Calculated properties

We ran r²SCAN+rVV10 on the band of the O-H stretch of hydrogen-bonded OH bonded to two Zn (one mode per cell) at the reacting site before the step O-H* + O-SiH2(NHtBu)* → (O)2SiH2* + tBuNH2 (earlier: SiH2(NHtBu)2 binds at O-H and loses NHtBu as tBuNH2) on amorphous InGaZnO4 surface model (OH coverage = 6.9 nm⁻²) (lateral cell size 1.2 nm²) (remark: one small patch, and a learned potential made the glass) and found that its average bond length for the stretching mode is 0.970 angstrom, its Cartesian harmonic force constant k coupling the two atoms along their bond is 46.3 eV/Å² and its hydrogen-bonding distance r(H···O) is 2.20 angstrom.
When the reaction Ru(MeCp)2* → Ru(cyclo[C(CH2)CHCHCHCH])(MeCp)* + H* on Ru(0001) precovered with 7.5 CO per nm² (simulation cell of 1.59 nm² in the surface plane) is calculated with harmonic transition-state theory on optB88-vdW//rev-vdW-DF2 (remark: the same calculation in rev-vdW-DF2 missed its lab check on clean surfaces' barriers; may be too fast, as any rise to the separated fragments isn't counted), the log10 of the forward rate coefficient in s⁻¹ at 200 °C is 9.0, the log10 of the forward rate coefficient in s⁻¹ at 300 °C is 9.6 and the log10 of the forward rate coefficient in s⁻¹ at 400 °C is 10.1.